DFT results

SiO2 on a Si(110) substrate (model #2), Si dangling bond (backed by three Si, a centre of the Pb family) near the interface, Si side of interface 2, d = 2.2 Å
functional: HISS
remark: one site in one model; the same calculation in HSE06 failed its lab check
thermodynamic charge-state transition energy (+1/0) from the top of the silicon valence band: 0.32 eV
thermodynamic charge-state transition energy (0/-1) from the top of the silicon valence band: 1.17 eV

interstitial H near the interface of Si4O5N2 on Si(001), 8.2 Å into the Si from interface 2, bonded to 2 Si at charge +1, bonded to 1 Si at charge -1
functional: r2SCAN meta-GGA
remark: one site in one model; a metastable level in HSE06; the same calculation in HSE06 missed its lab check
thermodynamic charge-state transition energy (+1/0) from the top of the silicon valence band: 0.59 eV
thermodynamic charge-state transition energy (0/-1) from the top of the silicon valence band: 0.61 eV

an O vacancy near the interface of HfO2/SiO2 on Si(001), 2.7 Å into the amorphous HfO2 from interface 2, the first interface of SiO2 with HfO2, at a site bonded to 3 Hf
functional: HISS
remark: one site in one model; the same calculation in HSE06 missed its lab check
thermodynamic charge-state transition energy (+1/0) from the top of the silicon valence band: 0.95 eV

V_N defect in the interface region of Si2N2O on Si(001), 3.2 Å from interface 2 in a-Si2N2O, coordinated by 3 Si
functional: HSE06 hybrid DFT
remark: one site in one model; one charge is only metastable; this method missed its lab check
thermodynamic charge-state transition energy (+1/0) from the top of the silicon valence band: 1.28 eV
thermodynamic transition level (+1/0), energy below the conduction band minimum of Si: -0.16 eV
(+1/0) charge transition level above the a-Si2N2O VBM: 2.95 eV
trap depth below the conduction band of amorphous Si2N2O, +1/0 transition: 2.05 eV

O vacancy near the interface of Hf0.5Zr0.5O2/SiO2 on the (001) surface of Si, 3.7 Å into the amorphous Hf0.5Zr0.5O2 from interface 3, the second interface of SiO2 with Hf0.5Zr0.5O2, at a site bonded to 2 Hf + 1 Zr
functional: HSE06 hybrid DFT
remark: one site in one model; a metastable level; not converged with the cell's size; a lower structure may be missing; this method missed its lab check
thermodynamic charge-state transition energy (+2/+1) from the top of the silicon valence band: 0.70 eV
thermodynamic transition level (+2/+1), energy below the conduction band minimum of Si: 0.42 eV
(+2/+1) charge transition level above the a-Hf0.5Zr0.5O2 VBM: 3.94 eV
trap depth below the conduction band of amorphous Hf0.5Zr0.5O2, +2/+1 transition: 1.37 eV
(+2/+1) charge transition level above the a-SiO2 VBM: 4.56 eV
trap depth below the conduction band of amorphous SiO2, +2/+1 transition: 2.91 eV

V_N defect in the interface region of Si3N4 on Si(111), 5.1 Å from interface 2 in a-Si3N4, coordinated by 3 Si
functional: HISS
remark: one site in one model; not converged with the cell's size; the same calculation in HSE06 missed its lab check
thermodynamic charge-state transition energy (+1/-1) from the top of the silicon valence band: 1.41 eV

near-interface H interstitial in HfO2/Si(001), 3.7 Å from interface 1 into the Si, upper Si(001)–HfO2 interface, q = +1: bonded to 2 Si, q = -1: bonded to 1 Si
functional: HISS
remark: one site in one model; a metastable level in HSE06; the same calculation in HSE06 missed its lab check
thermodynamic charge-state transition energy (+1/0) from the top of the silicon valence band: 1.08 eV

Si dangling bond back-bonded to two Si and one O near the interface of the Al2O3/SiO2/Si(001) stack, 0.5 Å deep in Si, interface 4, bottom Si(001)/SiO2 interface
functional: HSE06 hybrid DFT
remark: one site in one model; one charge is only metastable; this method failed its lab check
thermodynamic charge-state transition energy (0/-1) from the top of the silicon valence band: 1.29 eV
thermodynamic transition level (0/-1), energy below the conduction band minimum of Si: -0.16 eV
(0/-1) charge transition level above the a-Al2O3 VBM: 4.46 eV
trap depth below the conduction band of amorphous Al2O3, 0/-1 transition: 0.98 eV
(0/-1) charge transition level above the a-SiO2 VBM: 4.94 eV
trap depth below the conduction band of amorphous SiO2, 0/-1 transition: 2.53 eV

V_O defect in the interface region of Al2O3 on Si(001), d = 4.3 Å into a-Al2O3 from interface #1, Si(001) (upper face)/Al2O3, site CN = 3 (to Al)
functional: r2SCAN meta-GGA
remark: one site in one model; one charge is only metastable; includes a wider rearrangement of the stack; not converged with the cell's size; a lower structure may be missing; the same calculation in HSE06 missed its lab check
thermodynamic charge-state transition energy (+2/0) from the top of the silicon valence band: 1.19 eV